Computed values

## NiCuAl4 (P3m1, No. 156), -3% (10-10) biaxial strain
PET-OMat-S (machine-learned potential) results
volume: 14 Å³ per atom